Calculated properties

HfGeN₂O (Cc) (-1.5% equibiaxial strain in (001), other strain components zero) was studied in PET-MAD-S 1.6+D3(BJ) (machine-learned potential), where its elastic strain energy equals 3.558 meV/atom and its ⟨σ_∥⟩ (tension positive) equals -2.034 GPa.